## triclinic Cu₅YS₄ in P1̄
r²SCAN+rVV10 results
average volume per atom: 17 Å^3/atom